Calculated properties

When the reaction MoO2Cl2 → MoO2Cl* + Cl* at a full inhibitor layer of 3-hexyne (bound by hexyne → C6H9* + ½ H2; 2.7 per nm²) on bare (111) face of copper (10 Pa gas pressure, 1.48 nm² cell) is calculated with transition-state theory on optB88-vdW//r2SCAN+rVV10 (remark: not checked against measurements; the product can fall back, so it assumes a further step that takes 1 s; with estimated vibrations), the log10 of the net rate per site in s⁻¹, ignoring competing reactions (250 °C) is -4.7, the log10 of the net rate per site in s⁻¹, ignoring competing reactions (400 °C) is -6.5 and the log10 of the net rate per site in s⁻¹, ignoring competing reactions (550 °C) is -7.6.